Calculated properties

crystal  space group  case  theory  remark  result
TiVWMn  F-43m  chromium on the manganese site, 1 in every 8 substituted  AM05  doubtful: it includes the strain energy of another functional's geometry  energy of substitution 0.47 eV
Ba₂V₂O₅  P4/mmm  -  AM05  -  density of electronic states g(E) within roughly 0.4 eV on either side of the Fermi level 0.524 states/eV per atom
CsOsNO₃  Pnma  -  MACE-MPA-0 (machine-learned potential)  doubtful: it relaxed to a cell whose proportions differ from the given one's by over 8%  E_f -1.14 eV atom⁻¹
ordered Si₀.₅Ge₀.₅BiTe₃  P31m  -  BEEF-vdW  -  B0 11 GPa